DFT results

crystal  space group  method  net magnetic moment [μB/atom]
Li2SnGeS4  Cm, monoclinic  r²SCAN+rVV10  0.0
Li4BeAl3  P-4m2  DFT (r2SCAN)  0.0
BaCaPt  Pnma, orthorhombic  DFT (LDA)  0.0
YTh  R-3m, rhombohedral  DFT (r2SCAN)  0.0
Li2In5  P4/mmm, tetragonal  DFT (r2SCAN)  0.0
HfTa3N6  C2/m, monoclinic  DFT-PBE  0.0
KBOS  P-6  DFT (LDA)  0.0
ordered Mg0.4Zn0.6Pt  Pmmm, orthorhombic  DFT (r2SCAN)  0.0
Zr2AlN MAX phase  -  DFT (r2SCAN)  0.0
SbSeI  P3m1  r²SCAN+D4  0.0
ZnB2Se4  I-4, tetragonal  DFT (r2SCAN)  0.0
LiMnB4  Immm, orthorhombic  DFT (r2SCAN)  0.0